Simulation summary

[r2SCAN+U] Sr4Ca3CdCo4(PO4)8 (P1): magnetic moment = 0.00 μ_B/atom
[DFT (r2SCAN)] orthorhombic K2ZnTiO4 (Pca2_1, No. 29): magnetic moment = 0.00 μ_B/atom
[DFT (r2SCAN)] hexagonal Zr2VAl3 (P6_3/mmc, No. 194), elements: metals: lowest antisite pair formation energy = 0.70 eV
[DFT (r2SCAN)] YPdIn (P-62m), (10-11) surface: γ_surf = 1.26 J m-2
[r2SCAN+rVV10] rhombohedral RbAsF6 (R-3, No. 148): bulk elastic modulus = 24 GPa
[r2SCAN+rVV10] monoclinic Ag8Cd4HfSi3Te8Se8 (C2, No. 5): density = 5.90 g/cm3, signed distance to the hull of all other phases (positive above) = 102 meV atom⁻¹, crystal binding energy relative to isolated atoms = 3.26 eV atom⁻¹
[DFT (r2SCAN)] tetragonal V7Ga (I4/mmm, No. 139), nonmagnetic calculation: density = 6.59 g/cm3, crystal binding energy relative to isolated atoms = 4.53 eV atom⁻¹, Fermi-level density of states = 1.461 per eV per atom
[DFT (r2SCAN)] tetragonal HfMn4P2 (P4_2/mnm, No. 136): shear modulus = 86 GPa, Young's modulus (Y) = 211 GPa
[DFT (r2SCAN)] hexagonal Sr3(BO3)P (P6_3/mmc, No. 194): bulk elastic modulus = 61 GPa
[r2SCAN+rVV10] orthorhombic perovskite CaZrO3: density = 4.65 g/cm3, signed distance to the hull of all other phases (positive above) = -20 meV atom⁻¹, crystal binding energy relative to isolated atoms = 6.99 eV atom⁻¹ [experiment: density 4.621 g/cm³ (perovskite type, X-ray cell volume)]
[DFT (r2SCAN)] V2WO8 (Cm): average volume per atom = 13.0 A^3/atom
[r2SCAN+rVV10] tetragonal Ag2MgGeS4 (I-4, No. 82): enthalpy of formation = -0.64 eV atom⁻¹